## gaseous InF2I
RPBE//r2SCAN+rVV10 results
remark: only r2SCAN+rVV10 has a lab check's verdict
E$_{dim}$ per dimer (negative = bound): -1.40 eV